{"formula": "a free-standing (110) film of 5 cation layers cut from polar orthorhombic (Pca21) Hf0.5Zr0.5O2", "case": "polar axis c, Hf and Zr in alternate planes, bare", "xc": "r2SCAN+rVV10", "remark": "not checked against measurements; the k-mesh can miss a band edge", "EA (bulk band edge, higher-vacuum-level surface) [eV]": 1.84, "electron affinity from the bulk CBM at the surface with the lower vacuum level [eV]": 1.58}
{"formula": "Pca2_1 ZrO₂ (011) slab in vacuum (12 cation layers)", "case": "polar direction c, 38 Å² surface cell with 1 F⁻ attached to the positive face and 1 O exchanged for F on the negative face", "xc": "one-shot HSE06 on r2SCAN+rVV10 orbitals and geometries", "remark": "not checked against measurements; the k-mesh can miss a band edge", "χ (bulk CBM, P⁺ surface) [eV]": 3.68, "electron affinity E_vac − EC (bulk EC, surface with negative bound polarization charge) [eV]": 1.60}